First-principles data

## Ba$_{8}$Zr$_{3}$Sb$_{4}$O$_{24}$ (space group I4/mmm, No. 139)
a search for surface states (r²SCAN) results
remark: a learned potential puts a cut that couldn't be used 0.18 J/m² lower
calculated surface E$_{g}$ with a semi-local functional: 0.00 eV

## AgMg2InTe4 (space group I-42m)
a search for surface states (r²SCAN+rVV10) results
remark: may differ on a face or cut of like energy
calculated surface E$_{g}$ with a semi-local functional: 1.57 eV

## Ti$_{2}$ON$_{2}$ (space group P1, No. 1)
a search for surface states (r²SCAN) results
remark: may differ on a face or cut of like energy; a learned potential puts a cut that couldn't be used 0.44 J/m² lower
calculated surface E$_{g}$ with a semi-local functional: 0.66 eV

## Tl2HgSnSe4 (space group I-42m)
a search for surface states (r²SCAN+rVV10) results
remark: may differ on a face or cut of like energy; a narrow gap among heavy atoms, without spin-orbit coupling
calculated surface E$_{g}$ with a semi-local functional: 0.81 eV

## YCuTe2 (space group P2/m)
a search for surface states (r²SCAN+rVV10) results
remark: a narrow gap among heavy atoms, without spin-orbit coupling
calculated surface E$_{g}$ with a semi-local functional: 0.24 eV

## Cu2ZnGeTe2S2 (space group C2)
a search for surface states (r²SCAN) results
remark: a narrow gap among heavy atoms, without spin-orbit coupling
calculated surface E$_{g}$ with a semi-local functional: 0.38 eV

## T2-MgAl2C2 (space group P-3m1)
a search for surface states (r²SCAN) results
calculated surface E$_{g}$ with a semi-local functional: 2.07 eV

## OsSbSe (space group P2$_{1}$/c, No. 14)
a search for surface states (r²SCAN) results
remark: may differ on a face or cut of like energy
calculated surface E$_{g}$ with a semi-local functional: 0.34 eV

## Mg$_{2}$HgZnSe$_{4}$ (space group I$\bar{4}$2m, No. 121)
a search for surface states (r²SCAN) results
remark: may differ on a face or cut of like energy
calculated surface E$_{g}$ with a semi-local functional: 1.58 eV

## TbMoB4 (space group Pbam)
a search for surface states (r²SCAN) results
remark: may differ on a face or cut of like energy; 4f levels left out
calculated surface E$_{g}$ with a semi-local functional: 0.00 eV

## CdZnGe$_{2}$P$_{4}$ (space group I$\bar{4}$, No. 82)
a search for surface states (r²SCAN) results
remark: may differ on a face or cut of like energy
calculated surface E$_{g}$ with a semi-local functional: 0.88 eV

## Tl$_{2}$MgSiSe$_{4}$ (space group I$\bar{4}$2m, No. 121)
a search for surface states (r²SCAN+rVV10) results
calculated surface E$_{g}$ with a semi-local functional: 0.92 eV

## trechmannite (AgAsS$_{2}$)
a search for surface states (r²SCAN+rVV10) results
remark: may differ on a face or cut of like energy
calculated surface E$_{g}$ with a semi-local functional: 1.31 eV

## CdAlSbSe (space group R3m)
a search for surface states (r²SCAN+rVV10) results
calculated surface E$_{g}$ with a semi-local functional: 0.89 eV

## CdZn$_{3}$Se$_{4}$ (space group P$\bar{4}$3m, No. 215)
a search for surface states (r²SCAN+rVV10) results
calculated surface E$_{g}$ with a semi-local functional: 1.54 eV